Crystal & Symmetry & System & Theory & Total energy per atom referenced to zero strain [meV atom⁻¹] & avg. in-plane stress (+ = tension) [GPa] \\
\hline
HgGeS & P3m1 & under biaxial strain of -1.2% in the (0001) plane & BEEF-vdW & 1.593 & -0.652 \\